DFT results

DFT-LDA predicts that the (110) surface of TiAu2Al in Fm-3m (11.3 Å film) (remark: doubtful: it includes the strain energy of another functional's geometry) has a surface energy per unit area of 1.56 J m-2.